Task: estimate the PET-OMat-S (machine-learned potential) result for Ca3Mn2CoRu3P6 (F222).
Answer: formation energy from the elements -0.86 eV/atom

Task: estimate the PBEsol result for CdZnHg2Se3Te (Cm).
Answer: formation energy from the elements -0.35 eV/atom

Task: estimate the r²SCAN+D3(BJ)+SOC result for InAl3P2Sb2 (P3m1) (remark: doubtful: it includes the strain energy of another functional's geometry).
Answer: formation energy from the elements -0.32 eV/atom

Experimentally, Li2CO3 (monoclinic, C2/c) has a formation enthalpy of -1215.5 kJ/mol (298 K).
Task: estimate the RPA@r²SCAN result for Li2CO3 (P63/mmc).
Answer: formation energy from the elements -1.88 eV/atom

Task: estimate the PBEsol result for GaAl4PAs4 (Cm).
Answer: formation energy from the elements -0.43 eV/atom

Q: What does rMS-RPBEl give for Ga4PSb3 (P-43m)?
A: The formation energy from the elements is -0.15 eV/atom.

Task: estimate the MACE-MPA-0 (machine-learned potential) result for TiNb2Co4Ge4 (Imm2).
Answer: formation energy from the elements -0.41 eV/atom

Q: What does r²SCAN+SOC give for Au8Ge (I4/mmm) (remark: doubtful: it includes the strain energy of another functional's geometry)?
A: The formation energy from the elements is 0.08 eV/atom.

Q: What does r²SCAN give for Ni8CuAu (C2/m)?
A: The formation energy from the elements is 0.07 eV/atom.

Q: What does LDA give for Nb3C (Pmmn) (remark: doubtful: it includes the strain energy of another functional's geometry)?
A: The formation energy from the elements is -0.31 eV/atom.

Q: What does PBEsol give for Pd4Ge (Cmmm)?
A: The formation energy from the elements is -0.33 eV/atom.

Q: What does PET-MAD-S 1.6 (machine-learned potential) give for YSc5P6 (C2/m)?
A: The formation energy from the elements is -1.72 eV/atom.

Experimentally, CdI2 (hexagonal) has a formation enthalpy of -204.2 kJ/mol (298 K).
Task: estimate the vdW-DF-cx result for 12H-CdI2 (P-3m1) (remark: doubtful: it includes the strain energy of another functional's geometry).
Answer: formation energy from the elements -0.87 eV/atom

Task: estimate the PBEsol result for HfTi7C4N4 (R3m).
Answer: formation energy from the elements -1.43 eV/atom

When In2O3 (Ia-3) is measured, the formation enthalpy is -930.9 kJ/mol (298 K).
Q: What does LDA give for bixbyite In2O3 (remark: doubtful: it includes the strain energy of another functional's geometry)?
A: The formation energy from the elements is -1.92 eV/atom.

Q: What does HSE06 give for Ti4AuGaC2 (P-6m2) (remark: doubtful: it includes the strain energy of another functional's geometry)?
A: The formation energy from the elements is -0.82 eV/atom.

Task: estimate the PBEsol result for Pd3Te (I-4).
Answer: formation energy from the elements -0.24 eV/atom

Q: What does LDA give for Cu8P (I4/mmm) (remark: doubtful: it includes the strain energy of another functional's geometry)?
A: The formation energy from the elements is 0.00 eV/atom.

Q: What does TM give for a sheet of Hf2TaSe3Te3 (Cm) (1-layer) (remark: doubtful: it includes the strain energy of another functional's geometry)?
A: The formation energy from the elements is -0.86 eV/atom.

Q: What does r²SCAN give for BeZn3HgTe5 (P1)?
A: The formation energy from the elements is -0.46 eV/atom.

Task: estimate the PET-OMat-S (machine-learned potential) result for Fe2Ir3Zn (P4/mmm).
Answer: formation energy from the elements -0.08 eV/atom

Task: estimate the MACE-MPA-0 (machine-learned potential) result for La2AuP2O (C2/m).
Answer: formation energy from the elements -1.83 eV/atom

Task: estimate the SevenNet-0 (machine-learned potential) result for HfGeO4 (P4/nbm).
Answer: formation energy from the elements -2.61 eV/atom

Q: What does r²SCAN give for BaSrPtSi (R3m)?
A: The formation energy from the elements is -0.77 eV/atom.